Simulation summary

Formula; Case; Theory; Remark; Mean reaction energy (from zero up to this coverage) [eV]
initially bare bixbyite In₂O₃(111) surface at hydrogen coverage of 6.8 atoms nm⁻²; reaction H(g) → H(surface), surface unit cell of 1.78 nm²; r2SCAN+rVV10; "not checked against measurements; a rebuilt layer, which a real surface needn't reach; electrons probably enter the slab's conduction band, so it's sensitive to the cell and method"; -2.62